| compound | symmetry | theory | differential Raman cross-section per unit volume of the most intense peak above 50 cm⁻¹ [10⁻⁹ per cm and steradian] | Raman efficiency summed over all non-longitudinal modes above 50 cm⁻¹ [10⁻⁹ per cm and steradian] | strongest-peak-to-total Raman area ratio A_peak/A_total [%] |
|---|---|---|---|---|---|
| BeCdSi2P4 | I-4 | r²SCAN | 1261.7 | 4177.4 | 30 |